Computed values

We ran PBEsol on cubic Ni6Ga2N (No. 225) and found that its DOS near E_F (about ±0.4 eV) is 0.640 states/eV per atom. When tetragonal Zr4IrGa (No. 124) is calculated with PBEsol, the DOS near E_F (about ±0.4 eV) is 1.191 states/eV per atom.